HISS gives an O vacancy with added NH near the interface of amorphous SiO2 on amorphous InGaZnO4 (model 2) (2.3 Å into the amorphous InGaZnO4 from interface 1) (remark: one site in one model; the passivant doesn't stay bonded at the defect; includes a wider rearrangement of the stack; the same calculation in HSE06 missed its lab check) a (+2/0) charge transition level above the a-InGaZnO4 VBM of 2.03 eV.